Calculated properties

r2SCAN+rVV10 gives YVI6 (R-3) a net magnetic moment μ of 0.25 μB per atom.
r²SCAN gives ZrPd3Si3 (Cmcm) a net magnetic moment μ of 0.00 μB per atom.
HSE predicts that Lu3YO6 (R3) has a net magnetic moment μ of 0.00 μB per atom.
GGA-PBE predicts that LaPt2O4 (I4_1/a) has a net magnetic moment μ of 0.00 μB per atom.
r2SCAN+U predicts that Na2NiCrF7 (Imma) (remark: the magnetic order is undecided) has a net magnetic moment μ of 0.09 μB per atom.
r²SCAN gives HfGaSi (Cmcm) a net magnetic moment μ of 0.00 μB per atom.
r²SCAN predicts that ThPtGe (I4_1md) has a net magnetic moment μ of 0.00 μB per atom.
r2SCAN+D4 predicts that As4S7 (Cm) has a net magnetic moment μ of 0.00 μB per atom.